DFT results

Task: estimate the PET-MAD-S 1.6 (machine-learned potential) result for CdZnS$_{2}$ (P3m1, trigonal) (P3m1 ordered phase, 38% dissimilar pairs).
Answer: heat of formation -0.89 eV atom⁻¹